DFT results

[rev-vdW-DF2] the reaction N2H4* → 2 NH2* on Ru(10-15) precovered with 1.8 acac per nm², 1.69 nm² cell, acac: acetylacetonate: N-N distance in the transition state (breaking bond) = 1.90 Å, magnitude of the transition state's imaginary frequency (rigid slab) = 408 cm-1, net Bader charge on the adsorbate in the transition state = -0.04 e, zero-point correction to the forward barrier = -0.12 eV